Calculated properties

Al2SbAs [P-4m2]; PBE (remark: doubtful); average high-frequency dielectric constant 11.35; long-wavelength refractive index n∞ averaged over polarisation directions 3.369
ordered Ga0.2Al0.8P0.2As0.8 [R3m], +1% (0001) biaxial strain; PBE (remark: doubtful); average high-frequency dielectric constant 10.06; long-wavelength refractive index n∞ averaged over polarisation directions 3.172
wurtzite zinc oxide [P6_3mc]; PBE+D3(BJ) (remark: doubtful); average high-frequency dielectric constant 5.274; vs measured: electronic permittivity = 3.72 (2H)
B4 magnesium oxide; PBE; average high-frequency dielectric constant 3.016; vs measured: MgO (Fm-3m): electronic permittivity = 2.95 (table mostly at 300 K)
ordered Hf0.5Ti0.5O2 [Pmc2_1], -0.75% (100) biaxial strain; r2SCAN+D3(BJ)-ATM; average high-frequency dielectric constant 3.457; long-wavelength refractive index n∞ averaged over polarisation directions 1.859; vs measured: Hf0.5Ti0.5O2 (orthorhombic, Pbcn): refractive index = 2.2 (film, at 550 nm, annealed, XPS Hf:Ti 0.38:0.62)
wurtzite CuCl [P63mc]; PBE (remark: doubtful); average high-frequency dielectric constant 5.228; vs measured: CuCl (γ, F-43m): electronic permittivity = 3.6
rock-salt lead telluride, +0.5% (001) biaxial strain; PBEsol (remark: doubtful); average high-frequency dielectric constant 29.82; long-wavelength refractive index n∞ averaged over polarisation directions 5.460; vs measured: PbTe (Fm-3m): electronic permittivity = 34.2 (5.6e+16 carriers per cm³, 300 K, p-type); unstrained PbTe (Fm-3m): refractive index = 5.63 (long-wavelength electronic limit)
γ-copper(I) iodide; PBEsol (remark: doubtful); average high-frequency dielectric constant 6.646; vs measured: electronic permittivity = 5.5 (optical dielectric constant)